ZrRhP (Pnma) | PBEsol | density of states N(E) averaged over approximately EF ± 0.4 eV: 0.268 states/eV per atom
Ti2FeIr2CuGa2 (I222) | PBEsol | density of states N(E) averaged over approximately EF ± 0.4 eV: 0.380 states/eV per atom | ΔE relative to the P-4m2 ordered structure (100% unlike pairs): 4.732 meV per atom
CrAu2Ni (I-4m2) | OFR2 | density of states N(E) averaged over approximately EF ± 0.4 eV: 0.863 states/eV per atom | maximum atom-resolved spin moment: 3.386 Bohr magnetons
Au3InSb2 (Cmcm), -1% uniaxial strain along [100] | BLYP | density of states N(E) averaged over approximately EF ± 0.4 eV: 0.378 states/eV per atom